First-principles data

crystal  space group  case  functional  result
BaPtZn  P6₃/mmc, #194  uniaxial strain ∥ [112̄0]: +2%, transverse dimensions constant  r2SCAN+D3(BJ)  mean density of states in a window of roughly ±0.2 eV centred on EF 0.411 states/eV per atom; strain energy per atom 3.058 meV atom⁻¹; uniaxial tensile stress (negative in compression) 1.921 GPa
Hf₂CuB₂  Cmmm, #65  -  TM  mean density of states in a window of roughly ±0.2 eV centred on EF 0.376 states/eV per atom
Zr₄O₂SbS  P6̄m2, #187  in the unit cell of Zr₄C₂SbS  HSE06  mean density of states in a window of roughly ±0.2 eV centred on EF 0.501 states/eV per atom
LaPdMnGe2  I-4m2  +2% biaxial strain in the (110) plane, other dimensions held  AM05+SOC  mean density of states in a window of roughly ±0.2 eV centred on EF 0.476 states/eV per atom; largest local spin magnetic moment μ_spin 3.558 μ_B; maximum absolute local orbital moment 0.014 μ_B
SrCuPb  I4₁md, #109  -  MS0  mean density of states in a window of roughly ±0.2 eV centred on EF 0.457 states/eV per atom
ZrNi2Si2  I4/mmm  -0.75% uniaxial strain along [001]  r2SCAN+rVV10  mean density of states in a window of roughly ±0.2 eV centred on EF 0.519 states/eV per atom; strain energy per atom 0.415 meV atom⁻¹; uniaxial tensile stress (negative in compression) -1.409 GPa
Nb₂Mn₃Si  R3̄m, #166  -  LDA  mean density of states in a window of roughly ±0.2 eV centred on EF 1.167 states/eV per atom; spin polarization around the Fermi energy 46.47 %; largest local spin magnetic moment μ_spin 0.920 μ_B
WNb₃Si₃Ge  Pm, #6  -  PBEsol  mean density of states in a window of roughly ±0.2 eV centred on EF 0.485 states/eV per atom; G_Hill 49.50 GPa; polycrystalline Young's modulus (Hill) 136.2 GPa; Poisson's ratio (Hill) 0.376; polycrystalline longitudinal sound velocity 5.507 km s⁻¹; speed of sound (shear waves, polycrystal) 2.455 km s⁻¹
ScPdAg  Cmcm  +4.5% shear strain between [010] and [100]  r2SCAN+SOC  mean density of states in a window of roughly ±0.2 eV centred on EF 0.456 states/eV per atom
LaRu2Cu2C  P4/mmm  -  r2SCAN+SOC  mean density of states in a window of roughly ±0.2 eV centred on EF 0.771 states/eV per atom
Y₃GaN  Pm3̄m, #221  -  LDA  mean density of states in a window of roughly ±0.2 eV centred on EF 0.340 states/eV per atom; G_Hill 74.13 GPa; polycrystalline Young's modulus (Hill) 179.5 GPa; elastic modulus C11 224.7 GPa; elastic modulus C12 42.62 GPa; elastic modulus C44 64.59 GPa
Sn3STe5  P3m1  -  LDA  mean density of states in a window of roughly ±0.2 eV centred on EF 0.531 states/eV per atom
ZrPtRuZn  F4̄3m, #216  -  PBEsol+SOC  mean density of states in a window of roughly ±0.2 eV centred on EF 0.162 states/eV per atom
Al4P3As  R-3m  -  r2SCAN  mean density of states in a window of roughly ±0.2 eV centred on EF 0.246 states/eV per atom; G_Hill 63.48 GPa; polycrystalline Young's modulus (Hill) 158.1 GPa; elastic modulus C11 190.0 GPa; elastic modulus C12 62.65 GPa; elastic modulus C13 60.57 GPa
HfV2Al4  I4/mmm  on the lattice of HfV2Ga4  r2SCAN  mean density of states in a window of roughly ±0.2 eV centred on EF 0.421 states/eV per atom
Nb₈V  I4/mmm, #139  -  LDA  mean density of states in a window of roughly ±0.2 eV centred on EF 1.454 states/eV per atom